Computed values

crystal	symmetry	system	method	remark	result
Cu2InMnSe4 (copper indium manganese selenide)	I-42m	point defect Zn_In, substituted fraction x = 1/4	HSE06	-	net spin moment of the cell 15 μB; largest spin moment on one atom 4.247 μB
HfPt2S2Se4	C2/m	-	MS-PBEl	doubtful	mean electron effective mass 0.77 m_e
HfNi2Si2	P4/nmm	(100) surface, 3.7 Å film	HISS	doubtful: it includes the strain energy of another functional's geometry	surface energy 2.12 J/m2
In2Ga2S3Te	P3m1	neutral Te-on-S antisite (site 3 of 3), 32-atom cell, from the pure elements	LDA	doubtful: it includes the strain energy of another functional's geometry	formation energy 0.45 eV